DFT results

crystal; space group; system; method; remark; result
KLaRu₂O₆; #121; +0.75% isotropic strain within the (001) plane; DFT (r2SCAN); -; net spin moment 0.40 μB per atom
Ca₂Zn₂S₃Se; #156; -; DFT-PBE; -; "ρ 3.041 g/cc; mean nearest-neighbour (NN) spacing 2.515 Å; lattice parameter along the a axis 4.170 Å; lattice constant c 14.00 Å; average nearest-neighbor distance at the 4-coordinate Ca site 2.674 Å"
TeGeO₄; #65; -; DFT-PBEsol; without LO-TO splitting; top zone-centre optical mode 684 cm^-1
CdZn3SeTe3; Pmm2; -; RPBE; -; formation energy per atom -0.46 eV atom⁻¹